First-principles data

1. short-circuited metal-ferroelectric-metal capacitor of P4mm PbZr0.5Ti0.5O3(001) with SrO-terminated SrVO3(001) as the metal, 17 cation planes thick, ending in (Zr,Ti)O2, ordered alloy, cubic perovskite SrVO3 strained to fit the film, abrupt single-domain model, planes counted from the interface that the polarization points away from: r2SCAN+rVV10 (remark: not checked against measurements) out-of-plane polar displacement of cations relative to anions in cation layer 1 0.34 angstrom, out-of-plane polar displacement of cations relative to anions in cation layer 2 0.35 angstrom, out-of-plane polar displacement of cations relative to anions in cation layer 3 0.29 angstrom, out-of-plane polar displacement of cations relative to anions in cation layer 4 0.37 angstrom, out-of-plane polar displacement of cations relative to anions in cation layer 5 0.28 angstrom, out-of-plane polar displacement of cations relative to anions in cation layer 6 0.37 angstrom